Computed values

When interstitial B in 4H-SiC in P63mc (4H polytype, charge 0, spin 1/2, about Cs symmetry, nucleus: C with 4 Si at 1.86 to 1.89 Å, 2.81 Å from the atom with the most spin, mean of 2 alike) is calculated with HSE (remark: this charge is never the stable one), the smallest-magnitude principal value of the ¹³C hyperfine tensor is 16.3 MHz, the intermediate-magnitude principal value of the ¹³C hyperfine tensor is 16.5 MHz, the largest-magnitude principal component of the carbon-13 HFC tensor is 21.5 MHz and the core contribution to A_iso(¹³C) is -1.05 MHz.
When As on C's site next to a vacancy of C in C in Fd-3m (charge 0, spin 1/2, about C2h symmetry, nucleus: C with 3 C at 1.51 to 1.54 Å and 1 As at 2.01 Å, with the most spin, mean of 4 alike) is calculated with HSE, the smallest-magnitude principal value of the ¹³C hyperfine tensor is 40.0 MHz, the intermediate-magnitude principal value of the ¹³C hyperfine tensor is 40.5 MHz, the largest-magnitude principal component of the carbon-13 HFC tensor is 99.8 MHz and the core contribution to A_iso(¹³C) is -22.5 MHz.